First-principles data

PBE gives Cs4CdSb2 in No. 166 a density of 3.67 g/cm³, an energy above competing phases of -69 meV/atom and a cohesive energy of 1.74 eV/atom.
r2SCAN gives K5Ag3F12 in P-1 a density of 3.74 g/cm³ and an energy above competing phases of 16 meV/atom.
r2SCAN gives Li2HgS2 in No. 115 a density of 4.69 g/cm³, an energy above competing phases of 44 meV/atom and a cohesive energy of 2.86 eV/atom.
r2SCAN+rVV10 gives rock-salt CsF in Fm-3m a density of 4.79 g/cm³, an energy above competing phases of -359 meV/atom and a cohesive energy of 3.75 eV/atom. In the lab, it shows a density of 4.6 g/cm³ and a cohesive energy of 3.66 eV per atom (six-coordinate structure).
r2SCAN+U predicts that FeAuF6 in I4/m has a density of 4.98 g/cm³ and an energy above competing phases of 104 meV/atom.
r2SCAN+U gives BiGaO3 in No. 8 a density of 7.59 g/cm³.
r2SCAN gives wolframite-type MnReO4 in No. 13 a density of 7.57 g/cm³, an energy above competing phases of 42 meV/atom and a cohesive energy of 5.52 eV/atom.
r2SCAN+rVV10 gives TlLuTe2 in R-3m a density of 7.94 g/cm³, an energy above competing phases of -51 meV/atom and a cohesive energy of 4.12 eV/atom. When TlLuTe2 (R-3m) is measured, the density is 7.73 g/cm³ (α-NaFeO2 type, X-ray density).